formula & case & method & remark & result \\
\hline
amorphous ternary oxide containing indium and zinc in a mole ratio of 1 to 3 & O atom (neighbours Zn at 1.90 Å (which has 4 O), Zn at 1.94 Å (4 O), Zn at 1.98 Å (4 O), Zn at 2.25 Å (5 O); 2.56 Å from the defect) at interstitial H (charge -1; as H on metal; nearest metals In at 1.8 Å, Zn at 2.5 Å, Zn at 2.6 Å, Zn at 2.7 Å and Zn at 3.2 Å) & r2SCAN meta-GGA & such values missed their lab check; a learned potential made the glass; usually not the lowest form at this charge & nuclear quadrupole coupling constant C_Q of ¹⁷O 2.66 MHz; η$_Q$ 0.74 \\
amorphous ternary oxide containing indium and gallium in a mole ratio of 1 to 2 & O atom (bonded to 1 In and 2 Ga; 3.30 Å from the defect) at an O vacancy holding one H (charge +1; as H on metal; the missing O was bonded to 3 Ga; nearest metals Ga at 1.9 Å, Ga at 1.9 Å, Ga at 2.6 Å, In at 3.2 Å and Ga at 3.3 Å) & LAK on r2SCAN geometries & such values missed their lab check; a learned potential made the glass & nuclear quadrupole coupling constant C_Q of ¹⁷O 4.88 MHz \\
amorphous In-Ga-Zn-O (In:Ga:Zn = 2:1:2) & O atom (bonded to 4 Zn; to 3 Zn without the defect; 3.98 Å from the defect) at interstitial H (charge -1; as a hydroxyl; nearest metals Zn at 2.6 Å, In at 2.6 Å, In at 2.9 Å, In at 2.9 Å and In at 3.0 Å) & HSE06 on r2SCAN geometries & such values missed their lab check; a learned potential made the glass; it may ionize in a larger cell; metals trap two of the electrons, and in HSE06 such forms are almost never as stable as charge +1 & nuclear quadrupole coupling constant C_Q of ¹⁷O 3.51 MHz \\
amorphous ternary oxide containing gallium and zinc in a mole ratio of 5 to 1 & O atom (bonded to 3 Ga and 1 Zn; 3.98 Å from the defect) at an O vacancy holding two H (charge 0; as two H on metals; the missing O was bonded to 3 Ga; nearest metals Ga at 1.7 Å, Ga at 1.9 Å, Ga at 2.3 Å, Ga at 3.3 Å and Ga at 3.4 Å) & LAK on r2SCAN geometries & such values missed their lab check; a learned potential made the glass & nuclear quadrupole coupling constant C_Q of ¹⁷O -3.14 MHz \\
amorphous ternary oxide containing gallium and zinc in a mole ratio of 1 to 1 & O atom (bonded to 2 Ga and 1 Zn; 2.81 Å from the defect) at interstitial H (charge -1; as H on metal; nearest metals Ga at 1.6 Å, Zn at 1.7 Å, Zn at 2.7 Å, Ga at 2.7 Å and Ga at 3.2 Å) & r2SCAN meta-GGA & such values missed their lab check; a learned potential made the glass; usually not the lowest form at this charge; includes a lasting rearrangement of the glass & nuclear quadrupole coupling constant C_Q of ¹⁷O 5.90 MHz; η$_Q$ 0.48 \\
amorphous In-Ga-Zn-O (In:Ga:Zn = 3:1:1) & O atom (bonded to 2 In, 1 Ga and 1 Zn; 3.67 Å from the defect) at an O vacancy with one H 2.9 Å away (charge -1; as H on metal; the missing O was bonded to 2 In, 1 Ga and 1 Zn; the metals nearest to the vacant site are In at 1.4 Å, Ga at 1.7 Å, In at 2.5 Å, Zn at 2.5 Å and In at 3.6 Å) & r2SCAN meta-GGA & such values missed their lab check; a learned potential made the glass; metals trap two of the electrons, and in HSE06 such forms are almost never as stable as charge +1 & nuclear quadrupole coupling constant C_Q of ¹⁷O 1.53 MHz; η$_Q$ 0.65 \\
amorphous ternary oxide containing gallium and zinc in a mole ratio of 1 to 5 & O atom (bonded to 4 Zn; 3.22 Å from the defect) at an O vacancy (charge 0; the missing O was bonded to 1 Ga and 3 Zn; nearest metals Zn at 1.5 Å, Zn at 1.6 Å, Zn at 1.6 Å, Ga at 2.6 Å and Zn at 3.2 Å) & HSE06 on r2SCAN geometries & such values missed their lab check; a learned potential made the glass & nuclear quadrupole coupling constant C_Q of ¹⁷O -2.10 MHz \\
amorphous ternary oxide containing indium and gallium in a mole ratio of 2 to 1 & O atom (bonded to 3 In and 1 Ga; to 2 In and 1 Ga without the defect; 2.93 Å from the defect) at an O vacancy with one H 2.6 Å away (charge -1; as H on metal; the missing O was bonded to 3 In and 1 Ga; the metals nearest to the vacant site are In at 1.7 Å, Ga at 2.2 Å, In at 2.2 Å, Ga at 2.5 Å and Ga at 3.5 Å) & HSE06 on r2SCAN geometries & such values missed their lab check; a learned potential made the glass; metals trap two of the electrons, and in HSE06 such forms are almost never as stable as charge +1 & nuclear quadrupole coupling constant C_Q of ¹⁷O 4.14 MHz \\
amorphous In-Ga-Zn-O (In:Ga:Zn = 1:1:2) & O atom (bonded to 1 In, 1 Ga and 1 Zn at 1.80 to 2.10 Å) (the lower in coupling of 2 such), quenched sample no. 8, free of defects & HSE06 on r2SCAN geometries & such values missed their lab check; a learned potential made the glass & nuclear quadrupole coupling constant C_Q of ¹⁷O 4.59 MHz \\
amorphous In-Ga-Zn-O (In:Ga:Zn = 4:1:1) & O atom (bonded to 3 In and 1 Zn at 2.08 to 2.27 Å), quenched sample no. 5, free of defects & HSE06 on r2SCAN geometries & such values missed their lab check; a learned potential made the glass & nuclear quadrupole coupling constant C_Q of ¹⁷O -2.23 MHz \\
amorphous ternary oxide containing gallium and zinc in a mole ratio of 1 to 2 & O atom (bonded to 1 Ga and 2 Zn; 2.95 Å from the defect) at an O vacancy (charge +2; the missing O was bonded to 1 Ga and 3 Zn; nearest metals Ga at 1.8 Å, Zn at 2.2 Å, Zn at 2.3 Å, Zn at 2.3 Å and Zn at 3.1 Å) & r2SCAN meta-GGA & such values missed their lab check; a learned potential made the glass & nuclear quadrupole coupling constant C_Q of ¹⁷O 6.00 MHz; η$_Q$ 0.32 \\
amorphous ternary oxide containing indium and zinc in a mole ratio of 1 to 5 & O atom (bonded to 4 Zn at 1.96 to 2.19 Å), quenched sample no. 6, free of defects & r2SCAN meta-GGA & such values missed their lab check; a learned potential made the glass & nuclear quadrupole coupling constant C_Q of ¹⁷O -2.09 MHz; η$_Q$ 0.51 \\
amorphous In-Ga-Zn oxide (In:Ga:Zn = 1:1:4) & O atom (bonded to 1 In, 1 Ga and 2 Zn; to 1 In, 1 Ga and 1 Zn without the defect; 3.79 Å from the defect) at interstitial H (charge -1; as a hydroxyl; nearest metals Zn at 2.3 Å, Zn at 2.7 Å, Zn at 2.7 Å, Ga at 2.8 Å and In at 2.8 Å) & HSE06 on r2SCAN geometries & such values missed their lab check; a learned potential made the glass; metals trap two of the electrons, and in HSE06 such forms are almost never as stable as charge +1; includes a lasting rearrangement of the glass & nuclear quadrupole coupling constant C_Q of ¹⁷O -2.66 MHz \\
amorphous In-Ga-Zn-O (In:Ga:Zn = 1:4:1) & O atom (bonded to 2 Ga and 1 Zn; 2.62 Å from the defect) at an O vacancy holding two H (charge +2; as one H on metal and a hydroxyl; the missing O was bonded to 3 Ga; nearest metals Ga at 1.5 Å, Zn at 2.9 Å, Ga at 3.0 Å, Ga at 3.0 Å and Ga at 3.0 Å) & r2SCAN meta-GGA & such values missed their lab check; a learned potential made the glass; includes a lasting rearrangement of the glass & nuclear quadrupole coupling constant C_Q of ¹⁷O 5.02 MHz; η$_Q$ 0.14 \\
amorphous In-Ga-Zn-O (In:Ga:Zn = 10:1:1) & O atom (bonded to 4 In; 3.41 Å from the defect) (the higher in coupling of 2 such) at an O vacancy (charge +2; the missing O was bonded to 2 In and 1 Zn; nearest metals Zn at 2.2 Å, In at 2.3 Å, In at 2.9 Å, Ga at 3.0 Å and In at 3.6 Å) & r2SCAN meta-GGA & such values missed their lab check; a learned potential made the glass & nuclear quadrupole coupling constant C_Q of ¹⁷O 2.99 MHz; η$_Q$ 0.60 \\
amorphous In-Ga-Zn-O (In:Ga:Zn = 2:3:1) & O atom (bonded to 1 In and 2 Ga; to 2 In and 2 Ga without the defect; 3.19 Å from the defect) at an O vacancy (charge +2; the missing O was bonded to 3 In; nearest metals In at 2.2 Å, In at 2.4 Å, In at 2.7 Å, Ga at 2.8 Å and Zn at 3.3 Å) & HSE06 on r2SCAN geometries & such values missed their lab check; a learned potential made the glass & nuclear quadrupole coupling constant C_Q of ¹⁷O 4.86 MHz \\